First-principles data

MoF₅⁻ formation by electron attachment to gas-phase MoF₆ with loss of a neutral fluorine atom by B2GP-PLYP-D3(BJ)//ωB97X-D3(BJ) (remark: not checked against measurements) → thermochemical threshold at 0 K 0.52 eV
gas-phase dissociative electron attachment e⁻ + AlCl2(NHtBu) → AlCl(NHtBu)⁻ + Cl by ωB97M-V//ωB97X-D3(BJ) (remark: not checked against measurements) → thermochemical threshold at 0 K 3.35 eV
gas-phase dissociative ionization e⁻ + SeH(OiPr) → Se(OiPr) + H⁺ + 2 e⁻ by B2GP-PLYP-D3(BJ)//ωB97X-D3(BJ) (remark: not checked against measurements) → thermochemical threshold at 0 K 16.39 eV
gas-phase dissociative ionization e⁻ + PtCp(OH) → Pt(OH)⁺ + Cp + 2 e⁻ by r2SCAN-D4//ωB97X-D3(BJ) (remark: not checked against measurements) → thermochemical threshold at 0 K 12.72 eV
the gas-phase dissociative electron attachment e⁻ + MoCl5 → MoCl4⁻ + Cl by PBE0-D3(BJ)//ωB97X-D3(BJ) (remark: not checked against measurements) → thermochemical threshold at 0 K -0.84 eV
gas-phase dissociative ionization e⁻ + CuCp(NH3) → Cu(NH3) + Cp⁺ + 2 e⁻ by B2GP-PLYP-D3(BJ)//ωB97X-D3(BJ) (remark: not checked against measurements) → thermochemical threshold at 0 K 11.54 eV
gas-phase dissociative electron attachment e⁻ + NMe2 → NMe + CH3⁻, parent molecule: dimethylaminyl radical by CCSD(T)//ωB97X-D3(BJ) (remark: not checked against measurements) → thermochemical threshold at 0 K 2.98 eV
gas-phase ion-pair formation e⁻ + iPr-fmd → (CH3)2CHNCHNC(CH3)2⁺ + H⁻ + e⁻, parent molecule: the neutral radical of the N,N'-diisopropylformamidinato ligand by CCSD(T)//ωB97X-D3(BJ) (remark: not checked against measurements) → thermochemical threshold at 0 K 8.94 eV